Calculated properties

compound	symmetry	case	method	average nearest-neighbor distance ⟨d$_{NN}$⟩ [Å]	height difference between the highest and lowest nuclei in the film [Å]	smallest interatomic separation [Å]
Mg-Pd-Au compound Mg$_{4}$PdAu$_{2}$	R$\bar{3}$m, rhombohedral	(0001) surface plane, 21.9 Å thin film	r²SCAN	2.749	20.10	2.741
Zr-Ni-Sn compound Zr$_{2}$Ni$_{3}$Sn$_{2}$	R3m, rhombohedral	(11$\bar{2}$0) surface plane, 4.3 Å thin film	r²SCAN	2.525	2.654	2.460